Simulation summary

non-crystalline In–Ga–Zn oxide with [In]:[Ga]:[Zn] = 10:1:1, In atom (bonded to 5 O at 2.03 to 2.32 Å), defect-free, quenched sample 5 / r2SCAN with semicore states (remark: such values missed their lab check, which had only other elements; a learned potential made the glass) / ¹¹⁵In NQCC (C_Q) 336 MHz
dissociation of adsorbed H2O into adsorbed OH and H on CO-precovered Ru(0001) (9.8 CO per nm²), 1.02 nm² cell / harmonic transition-state theory on RPBE//rev-vdW-DF2 (remark: any barrier to entering the layer is left out) / common logarithm of the reaction probability per surface collision from the gas phase at 300 °C, layer blocking not included -12.3